{"formula": "breakdown of CH3C(CH3)CH3 already adsorbed on N/Ti-terminated TiN(100) into CH3CCH3* and CH3*", "xc": "r²SCAN+rVV10//rev-vdW-DF2", "remark": "the same calculation in rev-vdW-DF2 missed its lab check", "activation barrier from the adsorbed reactant [eV]": 2.15}
{"formula": "low-density non-crystalline InGaZnO4 (mass density 5.24 g/cm³)", "case": "H atom (of a hydroxyl; nearest O at 0.998 and 1.67 Å; its O has Ga at 1.85 Å (which has 4 O), In at 2.15 Å (3 O)) at interstitial H (charge -1; as a hydroxyl; nearest metals Ga at 2.5 Å, Zn at 2.5 Å, In at 2.7 Å, Zn at 3.0 Å and In at 3.1 Å)", "xc": "HSE06 on r²SCAN geometries", "remark": "such values missed their lab check, which had only other elements; a learned potential made the glass; it may ionize in a larger cell; metals trap two of the electrons, and in HSE06 such forms are almost never as stable as charge +1; includes a lasting rearrangement of the glass", "quadrupole coupling C_Q of ²H [MHz]": 0.197, "field-gradient asymmetry η": 0.13}
{"formula": "low quartz (silicon dioxide)", "case": "carbon substitutional on silicon", "xc": "HSE06", "distance from the C atom to its nearest neighbour, O (charge +2) [Å]": 1.25, "displacement of the C atom from the lattice site (charge +2) [Å]": 0.75, "distance from the C atom to its nearest neighbour, O (charge +1) [Å]": 1.27, "displacement of the C atom from the lattice site (charge +1) [Å]": 0.70, "distance from the C atom to its nearest neighbour, O (charge 0) [Å]": 1.38, "displacement of the C atom from the lattice site (charge 0) [Å]": 0.09}
{"formula": "substitutional N at the O site in a-InGaZnO with In:Ga:Zn = 2:1:1", "case": "O site with Ga–O = 1.87 Å and In–O = 2.10, 2.25 Å before defect formation", "xc": "HSE06 (relaxed in HSE06)", "remark": "a learned potential made the glass; not checked against measurements, and a related check on crystals missed; one site in one model", "transition level below conduction band (+1/0) [eV]": 0.51, "transition level below conduction band (0/-1) [eV]": 0.73, "transition level above valence band (+1/-1) [eV]": 1.76, "transition level above valence band (+1/0) [eV]": 1.87, "transition level above valence band (0/-1) [eV]": 1.66}
{"formula": "diamond cubic Si", "sg": "Fd-3m", "case": "Al on Si's site next to Ga on Si's site, charge -1, spin 1/2, about C3v symmetry, nucleus: Si with 4 Si at 2.35 to 2.36 Å, 3.71 Å from the atom with the most spin, mean of 3 alike", "xc": "DD-PBE0 on HSE06 geometries", "net spin on the atom (in its Voronoi cell) [electrons]": 0.031}
{"formula": "ruthenium metal", "sg": "P6_3/mmc, #194", "case": "1/3[1-100](0001) slip, 2% biaxial compressive strain in the plane", "xc": "RPBE on r²SCAN geometries", "remark": "not checked against measurements", "unstable stacking fault energy (relaxed only along the normal) [mJ/m²]": 895, "fault energy after the whole slip (relaxed only along the normal) [mJ/m²]": 532}
{"formula": "In-Ga-Zn oxide (amorphous, 5:1:3 metal atomic ratio)", "case": "O atom (bonded to 4 In; 2.65 Å from the defect) at interstitial H (charge +1; as a hydroxyl; nearest metals In at 2.5 Å, In at 2.5 Å, In at 3.0 Å, In at 3.0 Å and In at 3.0 Å)", "xc": "LAK on r²SCAN geometries", "remark": "such values missed their lab check; a learned potential made the glass", "quadrupole coupling C_Q of ¹⁷O [MHz]": 2.88}
{"formula": "amorphous Ta2O5 surface bearing 4.7 OH groups per nm²", "case": "reaction O-H* + HfCpCl3 → O-Hf(C5H5)Cl2* + HCl (HfCpCl3 = trichloro(cyclopentadienyl)hafnium), 1.27 nm² periodic slab model", "xc": "rev-vdW-DF2//r²SCAN+rVV10", "remark": "not checked against measurements; one patch of a glass that a learned potential made; other bonds change too; the slab has a lower form", "reaction energy (from the separated reactants to the adsorbed products) [eV]": -1.14, "reaction energy (from the separated reactants to the separated products) [eV]": -0.67, "desorption energy of the gaseous product [eV]": 0.48}
{"formula": "gaseous Fe(CO)4(CNMe)", "case": "name: tetracarbonyl(methyl isocyanide)iron", "xc": "ωB97M-V//ωB97X-D3(BJ)", "Fe 3d share of the orbital emptied by vertical ionization [%]": 59, "C 2p share of the orbital emptied by vertical ionization [%]": 19, "O 2p share of the orbital emptied by vertical ionization [%]": 13, "root-mean-square radius of the orbital emptied by vertical ionization [Å]": 1.6}
{"formula": "amorphous In-Ga-Zn oxide (In:Ga:Zn = 2:1:3)", "case": "O atom (bonded to 1 In, 1 Ga and 2 Zn; 3.05 Å from the defect) at interstitial H (charge -1; as a hydroxyl; nearest metals Zn at 2.4 Å, Zn at 2.5 Å, In at 2.6 Å, In at 2.6 Å and In at 2.7 Å)", "xc": "r2SCAN", "remark": "not checked against measurements; a learned potential made the glass; metals trap two of the electrons, and in HSE06 such forms are almost never as stable as charge +1; includes a lasting rearrangement of the glass; without the cell's charged background, about 0.2 eV higher per unit of positive charge; with the core hole its sign may differ", "initial-state O 1s binding-energy shift (relative to its element's mean in the defect-free film) [eV]": 0.59, "initial-state O 1s binding-energy shift (relative to the same atom without the defect) [eV]": -0.13}
{"formula": "process InH3(NH3)(g) + e⁻ → InH2(NH3)(g) + H⁺(g) + 2e⁻", "xc": "r²SCAN-D4//ωB97X-D3(BJ)", "remark": "not checked against measurements", "thermochemical threshold energy at 0 K [eV]": 16.66}
{"formula": "amorphous WO3 with 4.1 OH per nm² (a model of tungsten's native oxide)", "case": "reaction O-H* + MoCl5 → O-MoCl4* + HCl at a full inhibitor layer of butylphosphonic acid (bound by BuPO3H2 + OH* → PC4H10O3* + H2O; 1.4 per nm²), 1.46 nm² cell, gas at 10 Pa", "xc": "transition-state theory on optB88-vdW//r²SCAN+rVV10", "remark": "not checked against measurements; from a constrained structure, not a true saddle; one patch of a glass that a learned potential made; the products lie above the transition state; with estimated vibrations", "log10 of the rate constant of the reaction from the adsorbed state in s⁻¹ (400 °C)": 6.4}
{"formula": "ordered Hf0.5Zr0.5O2", "sg": "Pc, #7", "case": "titanium substitutional on hafnium, polar orthorhombic phase, Hf and Zr in alternate (001) planes, charge +2, spin 1, about C1 symmetry, nucleus: O with 2 Zr at 2.02 to 2.26 Å and 1 Hf at 2.12 Å, 2.68 Å from the atom with the most spin", "xc": "PBEsol on HSE06 geometries", "remark": "a lower, rearranged state exists", "isotropic ¹⁷O hyperfine coupling a [MHz]": -3.11, "axial ¹⁷O hyperfine coupling b (A∥ = a + 2b) [MHz]": -6.40, "quadrupole coupling eQVzz/h of ¹⁷O [MHz]": 1.52, "net spin on the atom (in its Voronoi cell) [electrons]": 0.095}
{"formula": "carbon-bridged OSG (SiCOH) with bridging CH2:O = 1:3 (model Si32C16O48H32)", "case": "reaction Si-O + NH3 → Si-NH2 + H-O of one molecule with one Si-O bond, scission of a representative 1.64 Å bond, with 2 O and 2 C around the attacked silicon and 2 Si subtending 131° at the leaving oxygen", "xc": "r²SCAN on r²SCAN+rVV10 geometries", "remark": "barely checked against measurements; the glass is a bond-switching model; probably about 0.2 eV too low, to judge by coupled cluster on molecules", "transition-state energy (relative to the free gas and the empty glass) [eV]": 2.26, "activation barrier (from the molecule's lowest state beside the bond) [eV]": 2.32}
{"formula": "B-substituted wurtzite GaN (16.7% cation-site substitution)", "case": "(0001) layer under equibiaxial strain of +3%, one Ga40B8N48 special quasi-random cell, domain-wall-free polarity inversion through the h-BN-like layered structure", "xc": "r2SCAN", "spontaneous polarization (half the charge switched along c) [μC/cm²]": 134.3}
{"formula": "free-standing (011) slab of polar orthorhombic (Pca21) HfO2 with 8 cation layers", "case": "polar c axis, F⁻ adsorption on the positive face and F-for-O substitution on the negative face, 1 of each per 37 Å² surface cell", "xc": "one-shot HSE06 on r²SCAN+rVV10 orbitals and geometries", "remark": "not checked against measurements", "surface energy (mean of both faces, relative to the crystal and free HF and H2O at 0 K) [J/m2]": 0.9, "energy relative to the bulk monoclinic (P21/c) phase and free HF and H2O at 0 K [meV per cation]": 335.9, "energy of the crystal that it was cut from relative to the bulk monoclinic (P21/c) phase [meV per cation]": 71.9}